Calculated properties

MS-PBEl predicts that Ta3Mo3Ge2Si in P-62m has a volume per atom of 15.5 Å³/atom.